Computed values

DFT (r2SCAN) predicts that Sc4Co3Pd (space group P4/mmm) has a mean Sc Bader volume of 10.8 Å^3, a mean Co Bader volume of 20.6 Å^3 and a mean Pd Bader volume of 24.8 Å^3.
r2SCAN+U+rVV10 gives TlAgFe2I8 (space group C2/m) a ΔE_hull of 82 meV atom⁻¹, a density ρ of 5.02 g cm⁻³ and a formation enthalpy with spin-orbit coupling of -0.283 eV atom⁻¹.
DFT (r2SCAN) gives YMg2PaS6 (space group R3) a basal-plane hole effective mass of 2.9 m₀ and a m*h,∥c of 2.7 m₀.
DFT (r2SCAN) predicts that wolframite-type InVO4 (space group P2/c) has a per-atom electron population of the occupied O(2p) states of 4.8 and a centre of gravity of the occupied O 2p states with respect to the top of the valence band of -2.50 eV.
r2SCAN+rVV10 shifted to the HSE06 gap predicts that C4H18Ca2Cl4O8 (space group P21/c) has a direct absorption onset at α = 1 μm⁻¹ of 7.29 eV, a calculated E_onset − Eg of 0.50 eV, a direct absorption onset at α = 10 μm⁻¹ of 7.79 eV, a direct contribution to the absorption coefficient at 589 nm of 0.00 per μm and a maximum theoretical PV efficiency for a 0.5-micrometer-thick absorber (direct absorption only) of 0.0 %.
r2SCAN+SOC gives LiBaLaTe3 (space group Cmcm) a spin-splitting energy ΔE (VB) of 0.00 meV, a valence-band spin-splitting coefficient α of 0.00 eV Å, a spin-orbit-induced spin splitting in the conduction band of 0.00 meV and a coefficient α of the linear-in-k spin splitting in the conduction band of 0.00 eV Å.
r2SCAN+SOC gives LiAlSi4O10 petalite a spin-splitting energy ΔE (VB) of 0.00 meV, a valence-band spin-splitting coefficient α of 0.00 eV Å, a spin-orbit-induced spin splitting in the conduction band of 0.00 meV and a coefficient α of the linear-in-k spin splitting in the conduction band of 0.00 eV Å.
DFT (r2SCAN) predicts that Pd5Pt2Zn4 (space group C2/m) has a maximum ρλ over the transport axes of 20.0 ×10⁻¹⁶ Ω m².
DFT (r2SCAN) predicts that Ca3PtZn2 (space group Pnma) has a heat of formation of -0.54 eV atom⁻¹.
r2SCAN+rVV10 predicts that La3SnS2 (space group Immm) has a bare intraband plasma frequency ħω_p of 3.19 eV, an unscreened plasma energy (minimum over polarisation directions) of 2.81 eV, a lowest plasmon energy of 11.87 eV, an opaque-surface solar absorptance α_sol of 61 %, a visible transmittance T_vis at a film thickness of 10 nm of 45 % and a hyperbolic spectral bandwidth Δ(ħω) of 0.00 eV.
r2SCAN+U shifted to the HSE06 gap gives Ca2CrTiO6 (space group P21/c) a long-wavelength refractive index of 2.37, a high-frequency dielectric constant of 5.63, a 589 nm refractive index of 2.69, an optical birefringence (λ → ∞) of 0.157, a 589 nm birefringence of 0.320 and a direct absorption onset at α = 1 μm⁻¹ of 2.37 eV.
DFT (r2SCAN) gives KBaGdWO6 (space group F-43m) an average Bader charge of K of 0.85 e, an average Bader charge of Ba of 1.61 e, an average Bader charge of Gd of 2.15 e, an average Bader charge of W of 3.16 e and an average Bader charge of O of -1.30 e.